First-principles data

Q: What does DFT (r2SCAN) give for the (101) surface of Al2TeO6 (space group Pnma)?
A: The surface formation energy is 1.6 J/m².

Task: estimate the DFT (r2SCAN) result for the In2Sn2O7(110) surface (space group Fd-3m).
Answer: surface formation energy 1.4 J/m²